Calculated properties

interstitial Cl in amorphous In-Ga-Zn oxide (In:Ga:Zn = 4:2:3), mean over sites / HSE06 (remark: a learned potential made the glass; not checked against measurements; a lower hop is often missed; one hop doesn't show how mobile it is) / lowest Em for one Cl hop, q = -1 1.16 eV